First-principles data

Calculations on V3As2 [C2/m] with r2SCAN yield a Drude plasma energy ħΩ_p of 1.57 eV, an RMS Fermi velocity of 1.77 ×10⁵ m/s, a resistivity–mean free path product (ρλ) of 38.1 ×10⁻¹⁶ Ω m², a ħω_p,min of 1.25 eV, a highest plasma frequency ωp in any direction of 1.78 eV and a product of resistivity and electron mean free path along the most favourable axis of 30.9 ×10⁻¹⁶ Ω m².

Calculations on HfNb3V8 intermetallic [#156] with r2SCAN yield a ρλ figure of merit along the worst transport axis of 16.3 ×10⁻¹⁶ Ω m².

With r2SCAN, we obtain for MgHfPdAg intermetallic [#216] a Drude plasma energy ħΩ_p of 5.32 eV, an RMS Fermi velocity of 5.79 ×10⁵ m/s and a resistivity–mean free path product (ρλ) of 10.4 ×10⁻¹⁶ Ω m².

Calculations on 2H-LiNbSe2 with r2SCAN yield an electric field gradient Vzz at Li of -0.046 ×10²¹ V/m², an asymmetry parameter of the electric field gradient at Li of 0.00, an unsigned quadrupole coupling constant (QCC) of Li of 0.045 MHz, a maximum lithium nuclear quadrupole resonance (NQR) frequency of 0.022 MHz, an electric field gradient Vzz at Nb of -3.33 ×10²¹ V/m² and an asymmetry parameter of the electric field gradient at Nb of 0.00.

Calculations on Cs2BeSiS4 [#70] with HSE06 yield a calculated energy band gap of 4.4 eV.

Calculations on MgTeO4 [P2/c] with HSE06 yield a calculated lowest direct bandgap of 3.73 eV, a calculated Eg (with SOC) of 3.62 eV and a calculated minimum vertical band gap in the presence of SOC of 3.73 eV.

With r2SCAN, we obtain for the zirconium manganese boride ZrMn4B2 [#65] a largest sphere-integrated spin magnetisation of 2.95 Bohr magnetons.

Calculations on Sr2YSbO6 [#148] with r2SCAN yield a band-gap shift per unit pressure of 68.2 meV/GPa, a calculated hydrostatic deformation potential of the gap (dE_g/dlnV) of -9.85 eV, a calculated dE_g^dir/d ln V of -10.7 eV and a bulk modulus under hydrostatic loading of 144 GPa.

Calculations on CsK2PaF8 [I-4m2] with r²SCAN shifted to the HSE06 gap yield a direct absorption edge (α = 1 μm⁻¹) of 6.71 eV, a calculated absorption edge offset above Eg of 0.02 eV, a direct absorption edge (α = 10 μm⁻¹) of 6.90 eV, a direct-transition absorption coefficient α(589 nm) of 0.00 per μm and an ideal PCE at 0.5 μm absorber thickness (direct transitions only) of 0.0 %.

Calculations on the strontium protactinium selenide Sr2PaSe4 [#55] with r²SCAN+rVV10 yield a mean atoms-in-molecules (AIM) charge on Sr of 1.52 e, a mean atoms-in-molecules (AIM) charge on Pa of 2.13 e and a mean atoms-in-molecules (AIM) charge on Se of -1.29 e.

With r2SCAN, we obtain for Y2Ni4GeP3 [#115] a compression modulus of 150 GPa.

Calculations on the yttrium nickel silicide Y2NiSi2 [#12] with r2SCAN yield a formation enthalpy of -0.9 eV per atom.